monoclinic HfO2(010) between TiN(001) electrodes with 3.7 more O per nm², Hf atom (bonded to 5 O at 1.94 to 2.27 Å and 1 F at 2.20 Å; bonded to the added F; 3.0 Å into the monoclinic HfO2(010) from the electrode's outer plane) at F on O's site (2.0 Å into the monoclinic HfO2(010) from the electrode's outer plane) in a stack | LAK ΔSCF on r2SCAN geometries (remark: atoms' shifts narrowly missed their lab check; one small model of the interface; a final state screened by an electron from the metal, up to 1 eV under the poorly screened one; the shift's zero is unsure by a few tenths of an eV; the frozen core made Hf's shifts 21% too large in test molecules) | ΔBE(Hf 4f) vs. the defect-free m-HfO2(010) mean at 3–5.5 Å from the metal -0.05 eV